{"formula": "wurtzite AlN", "sg": "P63mc", "case": "Mn on Al's site, charge -1, spin 5/2, about C3v symmetry, nucleus: Al with 4 N at 1.84 to 1.91 Å, 3.12 Å from the atom with the most spin, mean of 6 alike", "xc": "HSE", "²⁷Al quadrupolar coupling constant [MHz]": -4.60, "EFG asymmetry (Vxx − Vyy)/Vzz": 0.46, "N↑ − N↓ in the atom's Voronoi cell [electrons]": 0.011, "s-orbital spin population in the atom's PAW sphere [electrons]": 0.002, "atomic p spin population ρp (PAW sphere) [electrons]": 0.002, "integrated d spin density inside the atomic PAW sphere [electrons]": 0.002}
{"formula": "α-Al2O3", "sg": "R-3c", "case": "Ca on Al's site next to Hf on Al's site, charge -1, spin 1/2, about C3 symmetry, nucleus: Al with 6 O at 1.81 to 2.01 Å, 2.9 Å from the atom with the most spin, mean of 3 alike", "xc": "PBEsol on HSE06 geometries", "²⁷Al quadrupolar coupling constant [MHz]": 4.39, "N↑ − N↓ in the atom's Voronoi cell [electrons]": 0.004}